Computed values

- a-InGaZnO₄ (cooling rate 270 K/ps), In atom (bonded to 6 O; 2.73 Å from the defect) at interstitial H (charge -1; as H on metal; nearest metals Ga at 1.7 Å, In at 2.0 Å, In at 2.7 Å, Ga at 3.1 Å and Ga at 3.1 Å): HSE06 on r2SCAN geometries (remark: such values missed their lab check, which had only other elements; a learned potential made the glass; usually not the lowest form at this charge) quadrupole coupling C_Q of ¹¹⁵In 158 MHz